Calculated properties

crystal; system; method; remark; result
a rearranged form of fluorinated α-Al2O3(1-102), with terminal F and bridging F, after adsorbing 1.6 HF per nm²; 1.22 nm² cell; r2SCAN+rVV10; "a rebuilt layer, which a real surface needn't reach; from a provisional projection"; "F-Al ICOHP (avg.), added F attached to 1 Al -7.72 eV; avg. F-Al bond order from ICOBI, added F on 1 Al 0.67"
pristine InP(110); "reaction Ga(CH3)3(g) → Ga(CH3)2* + CH3* (dissociative adsorption; Ga(CH3)2 goes to the P atom and CH3 to the In atom) at two top atoms that face each other across a trough (bare In and bare P), 1.47 nm² surface cell"; transition-state theory on HSE06-D3(BJ)//r2SCAN+rVV10; r2SCAN+rVV10 missed its lab check on barriers; "base-10 logarithm of the forward reaction rate constant (s⁻¹) from the adsorbed complex at 400 °C 12.0; base-10 logarithm of the forward reaction rate constant (s⁻¹) from the adsorbed complex at 550 °C 12.0; base-10 logarithm of the forward reaction rate constant (s⁻¹) from the adsorbed complex at 700 °C 12.1"
the reaction SiH(CH3)3* → Si(CH3)3* + H* on Ir(111) precovered with 7.8 CH3 per nm²; 1.03 nm² cell; optB88-vdW//rev-vdW-DF2; "the same calculation in rev-vdW-DF2 missed its lab check on clean surfaces' barriers; the barrier may be too high, as the path starts above the reactants' lowest state; the layer rearranges into a higher form than its reference, and a lower one may exist; the clean surface's value is doubtful"; transition-state energy relative to that on the clean surface, both referenced to the gas phase 1.59 eV
pristine tungsten (110) substrate; N atom (bonded to 3 C, and to W of the surface) of intact adsorbed NEt3, at a coverage of 0.88/nm²; r2SCAN on r2SCAN+rVV10 geometries; -; "Q_Bader of N (ground state) -1.07 e; final-state partial charge on N from Bader analysis, including the charge of the core hole -1.11 e; number of electrons gained by the adsorbate on core-hole formation from Bader analysis, which overestimates the charge transfer 0.40"